Simulation summary

CH3Cl* decomposition to CH3* + Cl* over Mo/N-terminated β-Mo2N(001) was studied in r2SCAN+rVV10//rev-vdW-DF2 (remark: not checked against measurements), where its reaction energy relative to isolated adsorbed species, without coadsorbate interactions equals -2.07 eV.
an atomic F adsorbate on a free-standing single layer of MoSe2 (at an adsorbate coverage of 0.66 per square nanometre) was studied in HSE06-D3//r2SCAN+rVV10 (remark: not checked against measurements), where its adsorption energy, defined as E(adsorbate/surface) − E(surface) − E(free adsorbate) equals -1.34 eV and its E(adsorbate/surface) − E(surface) − ½E(F2) equals -0.57 eV.
CH3* → CH2* + H* on CH3-precovered Ir(111) (7.8 CH3/nm²) (surface cell area 1.03 nm²) was studied in rev-vdW-DF2 (remark: this method missed its lab check on clean surfaces' barriers; the layer rearranges into a higher form than its reference, and a lower one may exist; an adsorbed state may be short-lived), where its Ea,rev (from separately adsorbed products) equals 0.30 eV.
Within transition-state theory on rev-vdW-DF2//r2SCAN+rVV10, the reaction B2H6 → B2H6* (in which its B-H bond parts) on NH2/NH-terminated amorphous Si3N4 (4.3 NH2/nm², 4.3 NH/nm²) (10 Pa gas pressure, 1.16 nm² cell) (remark: this method missed its lab check on sticking probabilities; its edge-sharing tetrahedra may be unusually reactive; one patch of a glass that a learned potential made; other bonds change too; the slab has a lower form) is found to have a log10(k_rev/s⁻¹) at 250 °C of 7.0.
Within B3LYP-D4/C-PCM, Cl2 oxidation of the Si–H bond of the Si model cluster SiH(SiH3)2–H in water (3 extra explicit waters, c(etchant) = 1 mol/L, oxidation in one step) (remark: this method missed its lab check) is found to have a Gibbs free energy increase at 25 °C between the two points that define the ωB97M-V barrier of 50.0 kJ/mol.
a free-standing (101) film of 6 cation layers cut from polar orthorhombic (Pca21) HfO2 (polar axis c, with 1 × (OH⁻ added on the positive face and H⁺ added on the negative face) per 36 Å² cell) was studied in HSE06 on r2SCAN+rVV10 geometries (remark: not checked against measurements; sensitive to the arrangement of H; the k-mesh can miss a band edge), where its electron affinity χ of the positively poled surface, referenced to the bulk conduction band minimum equals 1.03 eV and its electron affinity of the P− face measured from the bulk EC equals 0.85 eV.
Within transition-state theory with Eckart tunneling on ωB97M-V//ωB97X-D3(BJ), the bimolecular gas-phase exchange In(CH3)3 + SiH2I2 → In(CH3)2I + SiH2ICH3 (remark: not checked against measurements) is found to have a log10 per-collision reaction probability (HPL, 100 °C) of -16.0, a log10 per-collision reaction probability (HPL, 200 °C) of -13.9, a log10 per-collision reaction probability (HPL, 300 °C) of -12.6 and a log10 per-collision reaction probability (HPL, 400 °C) of -11.6.
Within ωB97X-D3(BJ), gaseous PH2(NEtMe)⁺ (doublet, cation of: (ethylmethylamino)phosphine) is found to have a zero-point vibrational energy of 3.529 eV.
polar orthorhombic (Pca21) Hf0.5Zr0.5O2 with Ca on 6.25% of the cation sites and compensating vacancies on 3.12% of the O sites (stress-free, one quasi-random Hf15Zr15Ca2O62 cell) was studied in r²SCAN (remark: not checked against measurements), where its unit-cell edge length a equals 5.272 Å, its unit-cell dimension along the b axis equals 5.056 Å and its unit-cell parameter c equals 5.118 Å.
the gas-phase reaction Ru(thd)2(CO)2 + NH3 → Ru(NH2)(thd)(CO)2 + Hthd (thd: 2,2,6,6-tetramethyl-3,5-heptanedionato) was studied in r2SCAN-D4//PBE0-D3(BJ) (remark: not checked against measurements), where its reaction enthalpy at 298 K equals 140.3 kJ/mol.
Within rev-vdW-DF2, SiF2I adsorbed on Si-terminated C54-TiSi2(111) is found to have a net atoms-in-molecules (AIM) charge of the adsorbate of -0.45 e, a ΔWF on adsorption, 1.36 nm² per adsorbate of 0.48 eV and a highest harmonic vibrational frequency of the adsorbate of 818 cm⁻¹.
a shorted capacitor of tetragonal (P42/nmc) HfO2 (100) between Mo(110) electrodes (8 cation planes thick, clamped to the polar phase's lattice, pseudocubic indices, fourfold axis in the plane along the polar phase's long axis, bcc Mo strained to fit the film, abrupt single-domain model, at the narrower of its two interfaces) was studied in r2SCAN+rVV10 (remark: not checked against measurements; the film reconstructed here), where its O(film)–Mo(electrode) contacts per unit interface area equals 17.8 per nm², its minimum distance between O in the film and Mo in the electrode equals 2.11 Å, its interatomic distance averaged over O(film)···Mo(electrode) contacts equals 2.20 Å, its Hf(film)–Mo(electrode) contacts per unit interface area equals 29.3 per nm², its minimum distance between Hf in the film and Mo in the electrode equals 2.71 Å and its interatomic distance averaged over Hf(film)···Mo(electrode) contacts equals 3.36 Å.
Within r²SCAN, a Mg_Zn center in GaInO4Zn in #10 (Ga and Zn ordered in rows, charge 0, Cs symmetry, atom: the defect's Mg, with 5 O as neighbours) is found to have a maximum eigenvalue of the atom's 3×3 on-site Hessian block (all other atoms frozen) of 14.7 eV/Å², a middle eigenvalue of the on-site force-constant matrix with all other atoms held fixed of 14.4 eV/Å² and a smallest eigenvalue of the on-site force-constant matrix with all other atoms held fixed of 10.4 eV/Å².
A Ni_i center in zinc blende GeSi was studied in HSE, where its closest nickel–silicon distance, charge state +1 equals 2.31 Å and its closest nickel–silicon distance, charge state 0 equals 2.29 Å.
Within ωB97M-V/C-PCM//B3LYP-D4, the aqueous cleavage of the B-N bond of B(NH2)(OH)-NHB(NH2)2 (a cluster model of boron nitride) by HF with H3O⁺ (with 3 extra water molecules treated explicitly, 1 mol L⁻¹ preassembled etchant, via an associative pathway) (remark: this method missed its lab check; no saddle was found, so a constrained structure stands in for it) is found to have a G_rel of the 3rd TS (B-N bond-breaking step, T = 25 °C, zero at isolated reactants) of -20.0 kJ/mol.
Within r2SCAN+rVV10 on r2SCAN geometries, an excess La atom in non-crystalline Ga2O3 (most stable site in each amorphous cell, cell-averaged) (remark: not checked against measurements; a learned potential made the glass; a charge between them is left out, as it didn't stay on the guest) is found to have an E(1+/3+) - E_VBM of 2.14 eV.
the aqueous cleavage of the Si-O bond of Si(OH)2-O in the ring Si(OH)2O(Si(OH)2O)2 (a cluster model of strained SiO2) by HF2⁻ (3 further explicit waters, etchant at 1 mol/L, an alternative to the lowest path found, associative path) was studied in ωB97M-V/SMD//B3LYP-D4 (remark: this method missed its lab check; a structure keeps a stray imaginary mode), where its overall free-energy barrier ΔG‡ (25 °C, largest climb from the reactants or any earlier minimum) equals 49.6 kJ/mol.
The reaction MoCl5 → MoCl4* + Cl* at a full inhibitor layer of CF3COOH (bound by CF3COOH → C2OF3* + O* + ½ H2; 3.4 per nm²) on bare W(110) (1.48 nm² cell) was studied in r2SCAN+rVV10 (remark: not checked against measurements), where its reaction energy to the adsorbed products, relative to the separated reactants equals -1.42 eV.
Within TASK, extra H atom at an interstitial site near the amorphous Hf0.5Zr0.5O2/amorphous SiO2 interface (amorphous Hf0.5Zr0.5O2 layer, 4.5 Å away from interface 1, bonded to 1 oxygen when the charge is +2, and to 1 hafnium and 1 zirconium when it is -2) (remark: one site in one model; a metastable level in HSE06; the glass itself may hold the carrier; the H stays a proton, with its electrons on the stack's own atoms; the same calculation in HSE06 missed its lab check) is found to have a thermodynamic charge-state transition energy (+1/0) measured from the valence band top of amorphous Hf0.5Zr0.5O2 of 4.87 eV.
Ir on Si's site in α-quartz SiO2 in P3221 (charge 0, spin 3/2, about C1 symmetry, nucleus: O with 1 Si at 1.61 Å and 1 Ir at 1.84 Å, part of the defect, 1.84 Å from the atom with the most spin) was studied in HSE, where its net p-electron spin within the atom's projector augmented-wave sphere equals 0.196 electrons.
The reaction Si-O + H2 → Si-H + H-O of one molecule with one Si-O bond in OSG (SiCOH) with two methyl groups per three Si atoms (modeled as Si27C18O45H54) (one representative site, d(Si–O) = 1.61 Å, ∠Si–O–Si = 145°, attacked Si bound to 4 O, leaving O to 2 Si) was studied in rev-vdW-DF2 on r2SCAN+rVV10 geometries (remark: the same calculation in r2SCAN+rVV10 missed its lab check on reaction energies; the glass is a bond-switching model), where its energy of reaction from the separated gas molecule and glass, negative when energetically favored equals 1.23 eV.
The ligand transfer O* + BBr3 → O-BBr2* + Br*, which hands Br to a top Mo atom (originally bonded to 6 O) on α-MoO3 (010), clean surface (1.29 nm² surface cell) was studied in HSE06-D3(BJ)//r2SCAN+rVV10 (remark: not checked against measurements; a higher saddle may lie on the way; the saddle covers only part of the step; the slab may be too thin), where its barrier height for the reverse reaction equals 0.31 eV.
Within PBE0-D3(BJ)//ωB97X-D3(BJ), gaseous WH2F2 (name: difluorodihydridotungsten) (remark: not checked against measurements; a ground state's spin is unsure) is found to have a vertical ionization potential of 8.85 eV, a first adiabatic ionization energy of 8.31 eV, an EA_v of 0.67 eV, an electron affinity E(optimized neutral) − E(optimized anion) of 0.92 eV and a vertical detachment energy of the anion of 1.95 eV.
A Cu_In center in bixbyite In2O3 (charge +1, spin 3/2, on the In site with 6 O at a mean 2.18 Å, about C1 symmetry, nucleus: O with 1 Cu at 2.05 Å and 3 In at 2.17 to 2.22 Å, 2.05 Å from the atom with the most spin) was studied in HSE (remark: the ground state is unsure), where its net p-electron spin within the atom's projector augmented-wave sphere equals 0.144 electrons.